baddeleyite (ZrO₂), niobium replacing zirconium, charge -1, spin 1, about C1 symmetry, nucleus: Zr with 7 O at 2.05 to 2.29 Å, 3.43 Å from the atom with the most spin | HSE06 (remark: hardly checked against measurements for such a metal; the isotropic part is numerically unsure by about 3 MHz; the isotropic part lacks core polarization) | zirconium-91 principal hyperfine coupling (smallest in magnitude) -2.30 MHz | zirconium-91 principal hyperfine coupling (intermediate in magnitude) -2.73 MHz | zirconium-91 principal hyperfine coupling (largest in magnitude) -2.94 MHz
ordered Hf₀.₅Zr₀.₅O₂ (Pc, #7), hydrogen interstitial paired with tantalum replacing hafnium, polar orthorhombic phase, Hf and Zr in alternate (001) planes, charge +1, spin 1/2, about C1 symmetry, nucleus: Zr with 7 O at 2.04 to 2.25 Å, 3.46 Å from the atom with the most spin | HSE06 (remark: hardly checked against measurements for such a metal; this charge is never the stable one; the isotropic part is numerically unsure by about 3 MHz; the isotropic part lacks core polarization) | zirconium-91 principal hyperfine coupling (smallest in magnitude) -10.5 MHz | zirconium-91 principal hyperfine coupling (intermediate in magnitude) -11.1 MHz | zirconium-91 principal hyperfine coupling (largest in magnitude) -12.0 MHz